TiTaCrRh in F-43m, #216
functional: DFT-r2SCAN
Ti 3d PDOS per atom integrated over occupied states: 2.8
centroid of the occupied Ti 3d PDOS (E_F = 0): -2.29 eV
Ta 5d PDOS per atom integrated over occupied states: 3.9
centroid of the occupied Ta 5d PDOS (E_F = 0): -2.89 eV
Cr 3d PDOS per atom integrated over occupied states: 5.4
centroid of the occupied Cr 3d PDOS (E_F = 0): -1.45 eV

Ti3NSe in Cmcm, #63
functional: DFT-r2SCAN
bulk elastic modulus: 163 GPa

Ti4VIr3 in I4/mmm, #139
functional: DFT-r2SCAN
V/N: 14.7 Å³ per atom

KBaMnO4 in Pnma
functional: r2SCAN+U
effective density of states for holes at T = 300 K: 1.1e+20 per cm³
valence-band separation E_v1 − E_v2 within the VBM spin channel: 0.00 eV
energy distance to the opposite-spin VBM: 1.26 eV

potassium tellurate in Fddd, #70
functional: DFT-r2SCAN
EFG V_zz (K): -2.60 ×10²¹ V/m²
η_Q(K): 0.66
abs(C_Q) for K: 3.79 MHz
highest nuclear quadrupole resonance frequency of potassium: 2.03 MHz
EFG V_zz (Te): -2.61 ×10²¹ V/m²
η_Q(Te): 0.98

C11H10N4O3 in P-1
functional: r2SCAN+rVV10 shifted to the HSE06 gap
lowest photon energy with direct absorption coefficient α_dir ≥ 1 μm⁻¹: 4.35 eV
calculated absorption edge offset above E_g: 0.58 eV
lowest photon energy with direct absorption coefficient α_dir ≥ 10 μm⁻¹: 4.69 eV
α at 589 nm (direct transitions only): 0.00 per μm
ideal PCE at 0.5 μm absorber thickness (direct transitions only): 0.1 %

Ba2Ca2P2O in I4/mmm
functional: r2SCAN+rVV10
bulk elastic modulus: 55 GPa

Ca3Pt2Au in P4/mmm, #123
functional: DFT-r2SCAN
unscreened Drude plasma energy: 5.23 eV
lowest bare plasma energy over all polarisations: 5.02 eV
first (lowest) plasmon energy: 10.87 eV
quasi-static Q_LSPR (−ε_1/ε_2) at 633 nm: 1.2
solar absorptance of an opaque sample: 34 %
luminous transmittance of a 10 nm thick film: 36 %